Simulation summary

Cu8GeS6 (space group Pmn2_1) was studied in r2SCAN, where its band edge's slope at 300 K (conduction edge at a fixed lattice) equals -0.17 meV/K, its band edge's zero point shift (conduction edge at a fixed lattice) equals -48 meV and its band edge's shift at 300 K (conduction edge at a fixed lattice) equals -76 meV. Within r2SCAN, antifluorite magnesium silicide is found to have a band edge's slope at 300 K (valence edge at a fixed lattice) of 0.04 meV/K, a band edge's zero point shift (valence edge at a fixed lattice) of 16 meV and a band edge's shift at 300 K (valence edge at a fixed lattice) of 23 meV. Ge(TeO3)2 (space group P2_1/c) was studied in r2SCAN, where its band edge's slope at 300 K (valence edge at a fixed lattice) equals 0.46 meV/K, its band edge's zero point shift (valence edge at a fixed lattice) equals 242 meV and its band edge's shift at 300 K (valence edge at a fixed lattice) equals 322 meV. B-tantala was studied in r2SCAN, where its band edge's slope at 300 K (valence edge at a fixed lattice) equals 0.43 meV/K, its band edge's zero point shift (valence edge at a fixed lattice) equals 303 meV and its band edge's shift at 300 K (valence edge at a fixed lattice) equals 384 meV. Within r2SCAN, takedaite (tricalcium diborate) is found to have a band edge's slope at 300 K (conduction edge at a fixed lattice) of -0.45 meV/K, a band edge's zero point shift (conduction edge at a fixed lattice) of -283 meV and a band edge's shift at 300 K (conduction edge at a fixed lattice) of -354 meV. Na3In(PO4)2 (space group C2/m) was studied in r2SCAN, where its band edge's slope at 300 K (conduction edge at a fixed lattice) equals -0.59 meV/K, its band edge's zero point shift (conduction edge at a fixed lattice) equals -254 meV and its band edge's shift at 300 K (conduction edge at a fixed lattice) equals -363 meV. Within r2SCAN, BaGa2Se4 (space group Cccm) is found to have a band edge's slope at 300 K (valence edge at a fixed lattice) of 0.37 meV/K, a band edge's zero point shift (valence edge at a fixed lattice) of 61 meV and a band edge's shift at 300 K (valence edge at a fixed lattice) of 143 meV. Within r2SCAN, zinc-blende ZnSe (space group F-43m) is found to have a band edge's slope at 300 K (conduction edge at a fixed lattice) of -0.17 meV/K, a band edge's zero point shift (conduction edge at a fixed lattice) of -24 meV and a band edge's shift at 300 K (conduction edge at a fixed lattice) of -65 meV.